Computed values

| Formula | Case | Theory | WBI(Ge–Si_leaving) | Central Ge atomic charge (IAO) [e] | IAO atomic charge on the departing Si atom [e] | WBI(Ge–O, forming) |
|---|---|---|---|---|---|---|
| transition state in the aqueous cleavage of the Ge-Si bond of Ge(SiH3)3-SiH3 (a cluster model of SiGe) by water | 3 further explicit waters, in pure water, direct path with no adduct; at this point: Ge-O forms, Ge-Si breaks and H transfer | ωB97M-V/SMD//B3LYP-D4 | 0.07 | 0.23 | -0.26 | 0.03 |